Calculated properties

amorphous indium-zinc oxide (1:3 In:Zn), O atom (bonded to 1 In and 3 Zn at 1.91 to 2.08 Å), pristine, quenched model 3
functional: r2SCAN with semicore states
remark: such values missed their lab check; a learned potential made the glass; the sign means little, as η is near 1
NQCC C_Q for ¹⁷O: -1.74 MHz

amorphous In-Ga-Zn oxide (In:Ga:Zn = 3:1:1), O atom (bonded to 3 In; 3.91 Å from the defect) at interstitial H (charge -1; as a hydroxyl; nearest metals In at 2.4 Å, In at 2.5 Å, In at 2.9 Å, Ga at 2.9 Å and Ga at 3.3 Å)
functional: HSE06 on r2SCAN geometries
remark: such values missed their lab check; a learned potential made the glass; metals trap two of the electrons, and in HSE06 such forms are almost never as stable as charge +1
NQCC C_Q for ¹⁷O: 4.38 MHz

amorphous-phase InGaZnO4, O atom (bonded to 1 In and 2 Zn; 3.66 Å from the defect) at interstitial H (charge -1; as H on metal; nearest metals Zn at 1.8 Å, In at 2.0 Å, Ga at 2.8 Å, Ga at 3.1 Å and In at 3.2 Å)
functional: HSE06 on r2SCAN geometries
remark: such values missed their lab check; a learned potential made the glass; usually not the lowest form at this charge
NQCC C_Q for ¹⁷O: 3.24 MHz

amorphous In-Ga-Zn-O (In:Ga:Zn = 1:1:2), O atom (bonded to 1 In and 3 Zn; 3.53 Å from the defect) at interstitial H (charge +1; as a hydroxyl; nearest metals Zn at 2.5 Å, Zn at 2.6 Å, In at 2.8 Å, Zn at 2.8 Å and Zn at 2.9 Å)
functional: HSE06 on r2SCAN geometries
remark: such values missed their lab check; a learned potential made the glass
NQCC C_Q for ¹⁷O: 4.30 MHz

amorphous gallium-zinc oxide (5:1 Ga:Zn), O atom (bonded to 1 Ga and 2 Zn; 2.83 Å from the defect) at an O vacancy holding one H (charge +1; as H on metal; the missing O was bonded to 3 Ga; nearest metals Ga at 1.7 Å, Ga at 1.8 Å, Ga at 2.2 Å, Ga at 3.5 Å and Ga at 3.5 Å)
functional: HSE06 on r2SCAN geometries
remark: such values missed their lab check; a learned potential made the glass
NQCC C_Q for ¹⁷O: 4.94 MHz

amorphous In-Ga-Zn-O (In:Ga:Zn = 4:2:3), O atom (bonded to 1 In, 1 Ga and 1 Zn; 3.68 Å from the defect) at an O vacancy holding two H (charge 0; as two H on metals; the missing O was bonded to 2 In and 2 Ga; nearest metals Ga at 1.7 Å, Ga at 2.2 Å, In at 2.4 Å, In at 2.4 Å and Zn at 3.6 Å)
functional: LAK on r2SCAN geometries
remark: such values missed their lab check; a learned potential made the glass
NQCC C_Q for ¹⁷O: 5.18 MHz

amorphous In-Ga-Zn-O (In:Ga:Zn = 2:1:2), O atom (neighbours Ga at 1.88 Å (which has 4 O), Zn at 2.07 Å (4 O), In at 2.25 Å (6 O), In at 2.37 Å (5 O); 2.31 Å from the defect) at an O vacancy (charge +2; the missing O was bonded to 2 In and 1 Zn; nearest metals In at 2.1 Å, In at 2.4 Å, Zn at 2.7 Å, Ga at 3.1 Å and Zn at 3.4 Å)
functional: DFT-r2SCAN
remark: such values missed their lab check; a learned potential made the glass
NQCC C_Q for ¹⁷O: 3.14 MHz
quadrupole asymmetry parameter η: 0.29

amorphous indium-zinc oxide (1:5 In:Zn), O atom (bonded to 1 In and 3 Zn; 3.23 Å from the defect) at an O vacancy (charge 0; the missing O was bonded to 1 In and 3 Zn; nearest metals Zn at 1.7 Å, Zn at 1.8 Å, Zn at 2.1 Å, In at 2.2 Å and Zn at 2.9 Å)
functional: DFT-r2SCAN
remark: such values missed their lab check; a learned potential made the glass; it may ionize in a larger cell
NQCC C_Q for ¹⁷O: -1.39 MHz
quadrupole asymmetry parameter η: 0.30

amorphous-phase In2O3, O atom (bonded to 4 In; 3.69 Å from the defect) at interstitial H (charge +1; as a hydroxyl; nearest metals In at 2.5 Å, In at 2.5 Å, In at 2.7 Å, In at 2.8 Å and In at 2.9 Å)
functional: LAK on r2SCAN geometries
remark: such values missed their lab check; a learned potential made the glass
NQCC C_Q for ¹⁷O: 1.27 MHz

amorphous indium-gallium oxide (1:2 In:Ga), O atom (bonded to 3 Ga; 3.52 Å from the defect) at an O vacancy holding two H (charge +2; as one H on metal and a hydroxyl; the missing O was bonded to 4 Ga; nearest metals Ga at 1.8 Å, Ga at 2.0 Å, Ga at 2.2 Å, Ga at 2.2 Å and Ga at 3.3 Å)
functional: HSE06 on r2SCAN geometries
remark: such values missed their lab check; a learned potential made the glass
NQCC C_Q for ¹⁷O: 7.03 MHz

amorphous In-Ga-Zn-O (In:Ga:Zn = 1:3:2), O atom (bonded to 3 Ga; 2.75 Å from the defect) at an O vacancy holding two H (charge +2; as one H on metal and a hydroxyl; the missing O was bonded to 2 Ga and 1 Zn; nearest metals Ga at 1.7 Å, Zn at 1.9 Å, Ga at 2.5 Å, Ga at 3.1 Å and In at 3.5 Å)
functional: DFT-r2SCAN
remark: such values missed their lab check; a learned potential made the glass
NQCC C_Q for ¹⁷O: 5.55 MHz
quadrupole asymmetry parameter η: 0.14

amorphous In-Ga-Zn oxide (In:Ga:Zn = 2:3:1), O atom (bonded to 1 In and 2 Ga; to 1 In and 3 Ga without the defect; 2.50 Å from the defect) at interstitial H (charge -1; as H on metal; nearest metals Ga at 1.5 Å, Ga at 1.9 Å, Ga at 3.1 Å, Ga at 3.6 Å and In at 3.8 Å)
functional: LAK on r2SCAN geometries
remark: such values missed their lab check; a learned potential made the glass; usually not the lowest form at this charge; includes a lasting rearrangement of the glass
NQCC C_Q for ¹⁷O: 2.44 MHz

amorphous In-Ga-Zn-O (In:Ga:Zn = 1:2:1), O atom (bonded to 3 Ga; 3.28 Å from the defect) at interstitial H (charge -1; as H on metal; nearest metals Zn at 1.8 Å, In at 1.9 Å, Zn at 2.8 Å, Ga at 3.0 Å and Zn at 3.2 Å)
functional: HSE06 on r2SCAN geometries
remark: such values missed their lab check; a learned potential made the glass; usually not the lowest form at this charge; includes a lasting rearrangement of the glass
NQCC C_Q for ¹⁷O: 5.47 MHz

amorphous indium-gallium oxide (1:1 In:Ga), O atom (bonded to 2 In and 1 Ga; 3.90 Å from the defect) at an O vacancy (charge +2; the missing O was bonded to 1 In and 2 Ga; nearest metals Ga at 1.7 Å, Ga at 1.8 Å, In at 2.1 Å, Ga at 3.0 Å and Ga at 3.2 Å)
functional: HSE06 on r2SCAN geometries
remark: such values missed their lab check; a learned potential made the glass
NQCC C_Q for ¹⁷O: 5.16 MHz

amorphous-phase Ga2O3, O atom (bonded to 3 Ga; 1.85 Å from the defect) at an O vacancy (charge +2; the missing O was bonded to 3 Ga; nearest metals Ga at 1.8 Å, Ga at 2.2 Å, Ga at 2.4 Å, Ga at 2.4 Å and Ga at 3.2 Å)
functional: HSE06 on r2SCAN geometries
remark: such values missed their lab check; a learned potential made the glass; includes a lasting rearrangement of the glass
NQCC C_Q for ¹⁷O: 6.51 MHz

amorphous In-Ga-Zn-O (In:Ga:Zn = 1:3:6), O atom (bonded to 2 Ga and 1 Zn; 3.01 Å from the defect) at an O vacancy (charge +2; the missing O was bonded to 1 In, 2 Ga and 1 Zn; nearest metals Zn at 2.3 Å, In at 2.6 Å, Ga at 2.8 Å, Ga at 2.9 Å and Ga at 3.1 Å)
functional: LAK on r2SCAN geometries
remark: such values missed their lab check; a learned potential made the glass
NQCC C_Q for ¹⁷O: 5.05 MHz

amorphous In-Zn oxide (In:Zn = 1:1), O atom (bonded to 2 In and 2 Zn; 2.85 Å from the defect) at an O vacancy holding one H (charge -1; as H on metal; the missing O was bonded to 3 In and 1 Zn; nearest metals In at 1.7 Å, In at 2.3 Å, In at 2.5 Å, In at 2.5 Å and Zn at 3.5 Å)
functional: DFT-r2SCAN
remark: such values missed their lab check; a learned potential made the glass; it may ionize in a larger cell; metals trap two of the electrons, and in HSE06 such forms are almost never as stable as charge +1
NQCC C_Q for ¹⁷O: -1.43 MHz
quadrupole asymmetry parameter η: 0.85